First-principles data

When Al8Cu3Rh in C2, monoclinic is calculated with SevenNet-0 (machine-learned potential) (remark: without LO-TO splitting), the highest zone-center phonon is 298 cm⁻¹.
We ran SevenNet-0 (machine-learned potential) on AsRu2S in Pmm2, orthorhombic (remark: doubtful: it relaxed to a cell whose proportions differ from the given one's by over 8%; without LO-TO splitting) and found that its highest zone-center phonon is 281 cm⁻¹.
When AsBGaSb in P3m1, trigonal is calculated with PET-OMAD-S (machine-learned potential) (remark: without LO-TO splitting), the highest zone-center phonon is 683 cm⁻¹.
We ran DFT-PBEsol on an atomically thin sheet of tin diselenide (using the ZrSe2 cell parameters) (remark: without LO-TO splitting) and found that its highest zone-center phonon is 267 cm⁻¹.
We ran PET-OMat-S+D3(BJ) (machine-learned potential) on CaH2 in Fm-3m (at 1.5 GPa) (remark: without LO-TO splitting) and found that its highest zone-center phonon is 1010 cm⁻¹.
When an atomically thin sheet of boron nitride (both in-plane lattice constants changed by +0.8%) is calculated with PW91 (remark: without LO-TO splitting), the highest zone-center phonon is 1303 cm⁻¹.
We ran DFT-PBE on GeTeO4 in Cmmm (remark: without LO-TO splitting) and found that its highest zone-center phonon is 651 cm⁻¹.
We ran DFT-PBEsol on AlLa in Pm-3m, cubic (remark: without LO-TO splitting) and found that its highest zone-center phonon is 198 cm⁻¹.